When LaO (Fm-3m) is calculated with WC, the DOS near E<sub>F</sub> (about ±0.2 eV) is 0.495 states/eV per atom and the avg. Fermi velocity v<sub>F</sub> is 7.098 10⁵ m/s. When Sn<sub>3</sub>Se<sub>4</sub>Te<sub>2</sub> (P-3m1) is calculated with LDA (remark: doubtful: the k-mesh, or the interpolation on it, may be too coarse), the DOS near E<sub>F</sub> (about ±0.2 eV) is 0.298 states/eV per atom.